First-principles data

We ran HSE06 on r2SCAN geometries on an In atom (bonded to 6 O; 2.67 Å from the defect) at interstitial H (charge +1; as a hydroxyl; nearest metals In at 2.5 Å, In at 2.6 Å, In at 2.7 Å, In at 2.8 Å and In at 3.0 Å) in amorphous In2O3 (remark: such values missed their lab check, which had only other elements; a learned potential made the glass; the sign means little, as η is near 1) and found that its C_Q (e²qQ/h) of ¹¹⁵In is -167 MHz. We ran r2SCAN on W-segregated Ru(0001)/wz-AlN(000-1) coincidence interface, N-terminated (optimal segregation site, A = 0.76 nm² per solute, coincidence lattice of 4:3 surface meshes, azimuthal rotation 30°, AlN strained by 0.5% and 0.5%) (remark: an idealized interface, with no sites tried inside the AlN) and found that its shortest W-N distance from the solute is 2.33 Å, its shortest W-Ru distance from the solute is 2.59 Å, its shortest W-Al distance from the solute is 2.89 Å, its net atomic charge of the W solute (Bader) is 1.21 e, its atomic magnetic moment of the W solute, Hirshfeld partitioning is 0.00 μB and its volume of the Voronoi polyhedron around the W solute is 13.2 Å³.